DFT results

| Crystal | Symmetry | System | Theory | Result |
|---|---|---|---|---|
| CaAcAgTe3 | P21/m | La on Ca's site | HSE06 | (+/0) charge transition level above the VBM 1.45 eV; (+/0) charge transition level below the CBM 0.03 eV |
| CdTe | - | tellurium divacancy (V_Te–V_Te) | r2SCAN | E_bind (> 0 is attractive) for (V_Te–V_Te)^{••••} from V_Te^{••} + V_Te^{••} -1.00 eV; E_bind (> 0 is attractive) for (V_Te–V_Te)^{••} from V_Te^{×} + V_Te^{••} 0.41 eV; E_bind (> 0 is attractive) for (V_Te–V_Te)^{×} from V_Te^{×} + V_Te^{×} 0.44 eV |